Formula	Symmetry	System	Theory	Remark	Result
monoclinic HfS2Se2Zr	Cm, no. 8	2D form, 2 layers	PET-OMat-S+D3(BJ) (machine-learned potential)	-	cleavage energy 0.44 J/m2
monoclinic Ge2Pb2SSe2Te3	Cm, no. 8	-	DFT-PBEsol	doubtful: it includes the strain energy of another functional's geometry	formation energy per atom -0.15 eV per atom